Calculated properties

monoclinic Hf2Zr3TiN6 (C2/m, #12) by DFT (r2SCAN) -> atomic volume 11.5 Å³ per atom
triclinic Mo3Se2S2 (P1, #1) by DFT (r2SCAN) -> atomic volume 20.4 Å³ per atom